DFT results

## hydroxylated α-Al₂O₃(0001) slab carrying 15.3 bridging OH groups per square nanometer of surface, O atom (in Cl3HOW; bonded to H and W; accepting an H bond from O) of the adsorbed product of the step O-WCl4* + H2O → O-WCl3(OH)* + HCl (earlier: WCl5 binds at O-H and loses Cl as HCl), coverage 0.73 × 10¹⁴ cm⁻²
r²SCAN on r²SCAN+rVV10 geometries results
remark: the product may have lower forms
net Bader charge of the oxygen atom in the ground state: -1.13 e
Bader charge of O with the core hole (hole charge included): -0.76 e
Bader electrons gained by the adsorbate upon core-hole creation (overestimates the charge transfer): 0.24

## hydroxylated (0001) surface of hexagonal La₂O₃ with 10.0 OH groups per nm², surface O atom (bonded to H and 2 La, and to Ta of the adsorbate; 0.1 Å above the adsorbate-free surface's top heavy atom) beside the adsorbed product of the step O-Ta(NtBu)(NEt2)2* + H2O → O-Ta(NtBu)(NEt2)(OH)* + HNEt2 (earlier: Ta(NtBu)(NEt2)3 binds at O-H and loses NEt2 as HNEt2), coverage 0.83 × 10¹⁴ cm⁻²
r²SCAN on r²SCAN+rVV10 geometries results
remark: one of several forms of this termination; the surface is metastable, as it has a lower form; the product may have lower forms
net Bader charge of the oxygen atom in the ground state: -1.31 e